* Si/Si0.1875Ge0.8125 on Si0.21875Ge0.78125(001): HSE06+SOC conduction band offset of Si0.1875Ge0.8125 with respect to Si 0.765 eV, valence band offset of Si with respect to Si0.1875Ge0.8125 -0.444 eV, calculated energy gap of Si 0.610 eV, calculated energy gap of Si0.1875Ge0.8125 0.931 eV
* amorphous Al2O3 covered by Ga3Be: r²SCAN (remark: a learned potential made the glass; this method failed a lab check: effective work function on HfO₂) gate electrode EWF 3.955 eV